4H-SiC, Al replacing Si neighboring Cl replacing C (AlSi–ClC), 4H polytype, charge -1, spin 1/2, on the hexagonal site of C and the quasi-cubic site of Si, about C1 symmetry, nucleus: Si with 3 C at 1.83 to 1.84 Å, 1 Cl at 2.47 Å and 1 Si at 2.63 Å, with the most spin
functional: PBEsol on HSE06 geometries
remark: the isotropic part lacks core polarization
²⁹Si Fermi contact term: -111 MHz
anisotropic part b of the silicon-29 hyperfine interaction (where A∥ = a + 2b): -38.3 MHz